According to rev-vdW-DF2, the elementary step Ni(CH2CHCH2)2* → Ni(CH2CHCH2)(CH2CHCH)* + H* on NiAl(110) (Al/Ni termination, CH3CH(CH2)CH3 precoverage 2.1 nm⁻²) (slab area 0.94 × 10⁻¹⁴ cm² per cell) (remark: this method missed its lab check on clean surfaces' barriers) has an intrinsic activation energy of the surface step, from the adsorbed reactant of 0.43 eV, an E_TS relative to the gas-phase reactant of -0.48 eV and a difference in gas-referenced transition-state energy between the covered and clean surfaces (covered − clean) of -0.16 eV.